Calculated properties

bare (100)-oriented copper surface, ordered monolayer of the carboxylic acid C11H5F17O2 (R-COOH → RCOO* + ½ H2, R = 1H,1H,2H,2H-perfluorodecyl), 3.16 molecules per nm², 1 per cell
functional: BEEF-vdW on rev-vdW-DF2 geometries
remark: not checked against measurements
average reaction energy per adsorbate (uncoated surface and gas as reference, negative = favourable): -1.30 eV
WF of the uncoated surface: 4.73 eV